DFT results

optB88-vdW//rev-vdW-DF2 run on dissociation of adsorbed MoCl5 into adsorbed MoCl4 and Cl on CH3-precovered Mo(321) (7.2 CH3 per nm²), in-plane cell area 1.11 nm² (remark: the same calculation in rev-vdW-DF2 missed its lab check on clean surfaces' barriers; the layer rearranges into a higher form than its reference, and a lower one may exist; the search may have missed a lower arrangement of the layer) finished: energy barrier for the surface reaction from the adsorbed initial state = 0.23 eV, ETS relative to the gas-phase reactant = -2.29 eV